Within r2SCAN, SrSnO2 (P4mm) (remark: doubtful: it relaxed to a cell whose proportions differ from the given one's by over 8%) is found to have a C11 of 85.54 GPa, a C12 of 89.97 GPa, a C13 of 33.35 GPa, a C33 of 24.41 GPa and a C44 of 23.95 GPa.

Within PBE, tetragonal GeZrO4 (No. 115) is found to have a C11 of 229.5 GPa, a C12 of 232.7 GPa, a C13 of 70.29 GPa, a C33 of 164.7 GPa and a C44 of -160.5 GPa.

Within CHGNet 0.3.0 (machine-learned potential), TiN (titanium(III) nitride) (cell parameters taken from HfN) is found to have a C11 of 94.44 GPa, a C12 of 170.9 GPa and a C44 of 60.13 GPa.

tetragonal AuNa2KO2 (No. 107) was studied in MACE-MPA-0 (machine-learned potential), where its C11 equals 65.55 GPa, its C12 equals 19.96 GPa, its C13 equals 29.62 GPa, its C33 equals 45.18 GPa and its C44 equals -1.17 GPa.

cubic Ag2CdGe (No. 225) was studied in SevenNet-l3i5 (machine-learned potential), where its C11 equals 74.34 GPa, its C12 equals 82.29 GPa and its C44 equals 6.59 GPa.

cubic Ag2Au (No. 225) was studied in MACE-MPA-0 (machine-learned potential), where its C11 equals 55.61 GPa, its C12 equals 61.76 GPa and its C44 equals -2.99 GPa.

Rb2TeBrF6 (Fm-3m) was studied in SevenNet-0 (machine-learned potential), where its C11 equals 35.16 GPa, its C12 equals 6.57 GPa and its C44 equals -2.23 GPa.

Within SevenNet-l3i5+D3(BJ) (machine-learned potential), LaYNb2O8 (I-4) is found to have a C11 of 203.5 GPa, a C12 of 116.6 GPa, a C13 of 74.49 GPa, a C33 of 174.4 GPa and a C44 of 34.16 GPa.